DFT results

At the mBEEF level, Fe-site Sn (Sn<sub>Fe</sub>) in L12 Fe<sub>3</sub>Ge (8.33% Sn doping) shows a density of states within about 0.4 eV of the Fermi level of 0.611 states/eV per atom, a spin polarisation near the Fermi level of -30.78 %, a net spin moment of the cell of 24.71 μB and a largest spin moment on one atom of 2.677 μB.
At the HSE06 level, ordered Si<sub>0.5</sub>Sn<sub>0.5</sub> (I2<sub>1</sub>3, #199) shows a density of states within about 0.2 eV of the Fermi level of 0.282 states/eV per atom.
According to PBEsol, the (11-20) surface of SrPtTeO6 (P312) (7.9 Å film) has a surface energy of 1.5 J/m².
According to WC, the AgInSn(110) surface (F-43m, #216) (4.7 Å thick film) has a theoretical band gap of 0.0 eV.
At the PBEsol level, the ordered CuIn<sub>0.5</sub>Ga<sub>0.5</sub>SeTe(100) surface (C2, #5) (5.9 Å thick film) shows an ionization potential of 4.8 eV.
At the HSEsol level, Sb substituting for Sc in Sc4C3 (I-43d) (1 in 16) shows a theoretical widest gap near the Fermi level of 1.225 eV and a theoretical gap between filled and empty levels of 1.225 eV.
At the HISS level, Ni<sub>6</sub>Au<sub>2</sub>Sn<sub>4</sub>BiSb (P1, #1) shows a density of states within about 0.4 eV of the Fermi level of 0.308 states/eV per atom and an energy of mixing from Ni3AuSn2Sb and Ni3AuSn2Bi in the Cm structure of 0.449 meV/atom.
In experiments on SiO2 (amorphous), the mean surface energy is 0.26 J/m² (296 K, total surface energy, anhydrous, heat of solution). According to r²SCAN, the (100) surface of stishovite (SiO<sub>2</sub>) (P4<sub>2</sub>/mnm, #136) (4.2 Å thick film) has a surface energy of 1.3 J/m².
According to HSE12s, the (11-20) surface of CrNbCN (R3m) (7.6 Å film) has a theoretical band gap of 0.0 eV.
According to HISS, an ultrathin sheet of TaMoS<sub>3</sub>Se (Cm, #8) (thickness 1 layer) has a density of states within about 0.2 eV of the Fermi level of 0.288 states/eV per atom.
According to optB88-vdW, a neutral Ir vacancy in Ca2IrRh3 (R-3m) (24-atom cell, from the pure elements) (remark: doubtful: it includes the strain energy of another functional's geometry) has a formation energy of 1.5 eV.
According to MACE-MPA-0 (machine-learned potential), the Tl<sub>2</sub>Te<sub>3</sub>(010) surface (C2/c, #15) (9.7 Å thick film) has a surface energy of 0.1 J/m².